Q: What does PBEsol give for KBiTi2O6 (P4/mmm) (at 2.5 GPa) (remark: doubtful)?
A: The m_e* is 0.68 m_0.

Q: What does r2SCAN give for CSiO4 (P321)?
A: The m_e* is 0.65 m_0.

As measured, BaTiO3 (P4mm) has an electron mass of 6.5 m_e.
Q: What does rSCAN give for cubic BaTiO3 (Pm-3m)?
A: The m_e* is 0.62 m_0.

Q: What does r2SCAN give for Ga2AlP3 (P3m1)?
A: The m_e* is 0.37 m_0.